Simulation summary

ZrTi2Co6Ge3 (Immm) was studied in PBEsol, where its mixing energy relative to TiCo$_2$Ge and ZrCo$_2$Ge in the Fm$\bar{3}$m structure equals 9.121 meV atom⁻¹, its ν$_H$ equals 0.322, its speed of sound (longitudinal, polycrystalline) equals 6.049 km s⁻¹, its polycrystalline transverse sound velocity equals 3.097 km s⁻¹ and its Debye temperature from elastic constants equals 445.4 K.